Within r²SCAN with HSE06 band edges, the Pt3Cd–amorphous Al2O3 interface (remark: a learned potential made the glass; doubtful) is found to have a hole barrier of 3.58 eV. Within r²SCAN with HSE06 band edges, MnRu on amorphous Al2O3 (remark: a learned potential made the glass; doubtful) is found to have a hole barrier of 4.08 eV. Within r²SCAN with HSE06 band edges, the Ru3Hf–amorphous Al2O3 interface (remark: a learned potential made the glass; doubtful) is found to have a hole barrier of 4.00 eV. Within r²SCAN with hybrid band edges, amorphous Hf0.5Sn0.5O1.22N0.52/GaN (remark: a learned potential made the glass) is found to have a hole barrier of 0.302 eV. the Mg3Hf–amorphous Al2O3 interface was studied in r²SCAN with HSE06 band edges (remark: a learned potential made the glass; doubtful), where its hole barrier equals 4.96 eV. Within r²SCAN with hybrid band edges, amorphous Ti0.9Ga0.1O1.95/GaN (remark: a learned potential made the glass) is found to have a hole barrier of 0.884 eV. the Nb3Ti–amorphous HfO2 interface was studied in r²SCAN with HSE06 band edges (remark: a learned potential made the glass; doubtful), where its hole barrier equals 4.10 eV. Ta3Ni on amorphous HfO2 was studied in r²SCAN with HSE06 band edges (remark: a learned potential made the glass; doubtful), where its hole barrier equals 4.02 eV.